Calculated properties

1. gaseous IrMeF3, name: trifluoro(methyl)iridium: ωB97X-D3(BJ) (remark: a ground state's spin is unsure) min. Hirshfeld spin on one F atom 0.22, maximum Hirshfeld atomic spin population for F 0.25
2. free pair of neutral helium and mercury atoms, lowest state found, E(AB) − E(A) − E(B): scalar-relativistic Hartree-Fock (remark: not checked against measurements) energy relative to the separated atoms at R = 2.4 Å 0.385 eV, energy relative to the separated atoms at R = 2.6 Å 0.225 eV, energy relative to the separated atoms at R = 2.8 Å 0.131 eV, energy relative to the separated atoms at R = 3 Å 0.076 eV
3. L12 Zr3Al, crystal structure from r2SCAN: r2SCAN with spin–orbit coupling + Boltzmann transport with a constant mean free path (remark: not checked against measurements) transverse orbital magnetoresistance Δρ/ρ at Bλ = 100 T nm (averaged over three axes) 1.5 %, transverse orbital magnetoresistance Δρ/ρ at Bλ = 1000 T nm (averaged over three axes) 33 %, ordinary (orbital) longitudinal magnetoresistance averaged over three axes at a field–mean-free-path product of 100 T nm 0.82 %, ordinary (orbital) longitudinal magnetoresistance averaged over three axes at a field–mean-free-path product of 1000 T nm 10 %
4. Cl substituting for Cu at the Σ5 (310)[001] symmetric tilt grain boundary in θ-CuAl2, one solute atom per 0.91 nm²: r²SCAN (remark: not checked against measurements; the solute relaxes over 1 Å off that site) solute binding energy at the most stable site relative to a substitutional site in bulk CuAl2, negative if bound -0.62 eV
5. aqueous [ReO2(O2)(OH)(H2O)], roughly octahedral, singlet, ligand bound by 2 O; ligand, in any protonation state: peroxide: ωB97M-V/SMD//B3LYP-D4 with no outer waters intrinsic atomic orbital (IAO) charge of the Re atom 2.25 e, q_IAO(O2 ligand) -0.87 e, intrinsic atomic orbital (IAO) charge of the hydroxo ligand -0.32 e, net charge on the water ligand from IAO population analysis 0.12 e, mean intrinsic atomic orbital (IAO) charge per oxo group -0.58 e, partial charge on the most positive H atom from intrinsic atomic orbital analysis 0.435 e
6. AlN(10-10) fully covered by OH on the top Al sites and H on the top N sites, one per site, reaction O-H* + SiMe3(NMe2) → O-SiMe3* + HNMe2 (first ligand exchange), surface supercell of 0.93 nm²: r2SCAN+rVV10 R(H-N) in the transition-state geometry, new bond 1.05 Å, R(Si-O) in the transition-state geometry, new bond 2.42 Å, d(O–H) at the TS (bond cleaved) 1.77 Å, d(Si–N) at the TS (bond cleaved) 1.87 Å, lower bound on the imaginary vibrational wavenumber of the transition state 128 cm^-1
7. (101) face of alpha-cristobalite SiO2 carrying 4.9 hydroxyls per square nanometre as single silanols, O atom (in ClMoO2; bonded to Mo; accepting an H bond from O; one of 2 alike) of the adsorbed product of the step O-SiMe3* + MoO2Cl2 → O-MoO2Cl* + SiMe3Cl (earlier: SiMe3(NMe2) binds at O-H and loses NMe2 as HNMe2), adsorbate coverage of 0.61 per nm²: PBEsol ΔSCF on r2SCAN+rVV10 geometries (remark: its lab check passed, but had no case like this; the product may have lower forms) O 1s XPS binding energy referred to the vacuum level of the surface before adsorption and calibrated to a single measured peak 537.28 eV, XPS chemical shift of O 1s from the substrate component -0.66 eV
8. Mo segregated to the Σ11 (113)[1-10] symmetric tilt GB in face-centred cubic Cu, dopant on Cu site, 3.14 dopant atoms/nm²: PBEsol + Landauer transport (remark: the same calculation in r2SCAN missed its lab check on pure metals' clean boundaries; what a magnetic solute adds depends strongly on the functional; the functionals differ on the solute's moment; may not be converged; its magnetic state is unsure) Δγ_GB (specific resistance change from the clean GB) 0.895 fΩ m², ASR (area-specific resistance) 0.961 fΩ m², R̄ 52.2 %, G/A (Landauer) 0.5431 ×10¹⁵ S/m²
9. gaseous FeCl2(CO)2⁺, sextet, cation of: dicarbonyldichloroiron: ωB97X-D3(BJ) (remark: a ground state's spin is unsure) net Hirshfeld charge on the Fe atom 0.50 e, q_Hirshfeld per Cl atom -0.03 e, Hirshfeld group charge per coordinated carbonyl 0.28 e, net Hirshfeld spin population at the Fe site 3.96, unpaired spin population on each chlorine from Hirshfeld analysis 0.44, Hirshfeld spin population on each CO ligand 0.08
10. a-InGaZnO (In:Ga:Zn = 3:1:2), Ga atom (bonded to 5 O at 1.81 to 2.11 Å), defect-free, melt-quenched sample 2: LAK on r2SCAN geometries (remark: such values missed their lab check; a learned potential made the glass) ⁷¹Ga quadrupolar coupling constant C_Q -24.6 MHz
11. a-InGaZnO (In:Ga:Zn = 2:1:1), H atom (neighbours Zn at 1.70 Å (which has 3 O), In at 2.08 Å (5 O), In at 2.17 Å (4 O); nearest O at 2.59 and 2.66 Å) at an O vacancy holding one H (charge +1; as H on metal; the missing O was bonded to 3 In and 1 Zn; nearest metals Zn at 1.9 Å, In at 2.2 Å, In at 2.4 Å, In at 2.6 Å and In at 3.5 Å): HSE06 on r2SCAN geometries (remark: such values missed their lab check, which had only other elements; a learned potential made the glass) C_Q(²H) 0.045 MHz, electric field gradient asymmetry parameter 0.54
12. an isolated pair of neutral B and Cu atoms, lowest electronic state found, positive if the Cu end is positive: scalar-relativistic r2SCAN dipole at 0.8 Å internuclear separation -0.01 D, dipole at 0.9 Å internuclear separation 0.11 D, dipole at 1 Å internuclear separation 0.30 D, dipole at 1.1 Å internuclear separation 0.55 D, dipole at 1.2 Å internuclear separation 0.83 D, dipole at 1.3 Å internuclear separation 1.11 D
13. gaseous GeF(dmamp)⁻, doublet, rearranged, anion of: (1-dimethylamino-2-methyl-2-propoxo)fluorogermanium: ωB97X-D3(BJ) (remark: the ion is at best metastable) net Hirshfeld charge on the Ge atom -0.17 e, net Hirshfeld charge on the F atom -0.35 e, net Hirshfeld spin population at the Ge site 0.83, net Hirshfeld spin population at the F site 0.05
14. a-HfO2 (6.7 OH/nm²), reaction O-H* + HfCp(NMe2)3 → O-Hf(C5H5)(NMe2)2* + HNMe2 (HfCp(NMe2)3 = (cyclopentadienyl)tris(dimethylamido)hafnium) at a full inhibitor layer of 3-hexyne (bound by hexyne + H* → C6H11*; 2.5 per nm²), less one molecule per cell,, supercell area of 1.19 nm²: r2SCAN+rVV10 (remark: one patch of a glass that a learned potential made) r‡(H–N) for the reacting atoms 1.34 Å, r‡(Hf–O) for the reacting atoms 3.78 Å, r‡(O–H) for the reacting atoms 1.19 Å, r‡(Hf–N) for the reacting atoms 2.19 Å
15. gaseous MoMeF4⁺, singlet, cation of: tetrafluoro(methyl)molybdenum: ωB97X-D3(BJ) (remark: a ground state's spin is unsure) zero-point energy correction 1.271 eV
16. CO on Cl-terminated Si0.5Ge0.5(100)-(2×1), with one Cl per dimer atom, molecular adsorption, coverage 0.82 nm⁻²: RPBE-D3//r2SCAN+rVV10 (remark: not checked against measurements; one random arrangement of the alloy) adsorption energy (negative if bound) -0.11 eV
17. an extra Na atom in amorphous Al2SiO5, Fermi level at mid-gap: r²SCAN (remark: not checked against measurements; a learned potential made the glass) energetically favoured charge state 1 e
18. unimolecular decomposition TiF4⁻ → F⁻ + TiF3 in vacuum: ωB97M-V//ωB97X-D3(BJ) (remark: not checked against measurements) dissociation energy (T = 0 K) 3.99 eV
19. (2×1) Si(100) with one hydrogen atom chemisorbed on each atom of the surface dimers, etch step (*O)(*Si)(*SiH)SiH + F2(g) → (*O)(*SiH)SiHF + *SiF (F2 breaking the Si-Si back bond; O inserted in one of its back bonds), in-plane cell area of 1.18 nm²: RPBE//r2SCAN+rVV10 (remark: not checked against measurements) relative energy of the product (separated reactants = 0) -6.74 eV
20. Si3N4 (amorphous, 4.3 NH2 + 4.3 NH per nm²), F atom (bonded to Hf; accepting an H bond from N; F-Hf 1.98 Å; one of 3 alike) of intact adsorbed HfF4, adsorbate coverage of 0.86 per nm²: r2SCAN+rVV10 (remark: one small patch, and a learned potential made the glass; the surface is metastable, as it has a lower form) H···acceptor distance of the hydrogen bond accepted from N 1.90 Å, height above the topmost non-hydrogen atom of the adsorbate-free surface 0.2 Å
21. a-InGaZnO (In:Ga:Zn = 1:1:4), Ga atom (with a share of the trapped electrons; neighbours O at 1.89, 1.97 and 2.01 Å; nearest metal Zn at 2.45 Å; 1.55 Å from the defect) at an O vacancy (charge 0; the missing O was bonded to 1 Ga and 3 Zn; nearest metals Zn at 1.5 Å, Ga at 1.6 Å, Zn at 2.2 Å, Zn at 2.6 Å and Zn at 2.8 Å): HSE06 ΔSCF on r2SCAN geometries (remark: not checked against measurements; a learned potential made the glass; includes a lasting rearrangement of the glass) core-electron binding energy shift ΔCEBE of Ga 2p from the Ga mean in the defect-free film -0.28 eV
22. underdense amorphous InGaZnO4 of density 5.53 g/cm³, Zn atom (bonded to 4 O at 1.92 to 1.99 Å), defect-free, melt-quenched sample 1: r2SCAN with semicore states (remark: such values missed their lab check; a learned potential made the glass) ⁶⁷Zn NMR quadrupolar coupling parameter C_Q 26.2 MHz
23. the gas-phase reaction Ni(Me-amd)2 → Ni(CH3NC(CH3)NCH2) + HMe-amd, HMe-amd: N,N'-dimethylacetamidine, Me-amd: N,N'-dimethylacetamidinate: ωB97M-V//PBE0-D3(BJ) (remark: not checked against measurements; unsure, as CCSD(T) disagrees; spin-contaminated; a ground state's spin is unsure) ΔH_rxn at 298 K 275.6 kJ mol⁻¹
24. amorphous indium gallium zinc oxide (In:Ga:Zn = 4:2:3 in atomic ratio) with interstitial hydrogen, 168-atom cell, configuration 3: HISS (remark: a learned potential made the glass; not checked against measurements) E_c − E(+1/-1) between the ground-state sites of the two charge states (q = -1: hydride only) -0.24 eV, depth of the thermodynamic transition level ε(+1/-1) below the CBM, using the most stable site for each charge -0.02 eV